First-principles data

compound	space group	system	method	remark	result
Cu2GaAlSeS3	P1	-	DFT-PBEsol	without LO-TO splitting	top zone-centre optical mode 427 cm-1
ordered ScZn0.75Mg0.25	R-3m	on the lattice of Sc4Zn3Al	revTPSS	-	near-Fermi-level density of states (DOS, window half-width ≈ 0.2 eV) 0.916 states/eV per atom
Ag2KSbSe4	I-42m	+1% biaxial strain in the (100) plane	HISS	-	V/N 29.6 Å3/atom
LaWO4	Cmmm	-	PET-OMat-S (machine-learned potential)	-	min. optical phonon freq. at Γ (imag. as negative) 70.47 cm-1
Pt7Cu	Fm-3m	-	DFT-PBEsol	-	ΔHf -0.07 eV atom⁻¹
Ca2SrO3	P-3m1	at 4 GPa	PET-OMat-S (machine-learned potential)	-	V/N 14.7 Å3/atom
ScRbO2	P63/mmc	at 3 GPa	GW (G₀W₀@r²SCAN)	-	calculated band gap 5.61 eV
Pb3CaBa2S6	C2/m	-	DFT (LDA)	doubtful: it includes the strain energy of another functional's geometry	ΔH_mix relative to CaPbS2 (R-3m) and BaPbS2 (R-3m) 12.24 meV per atom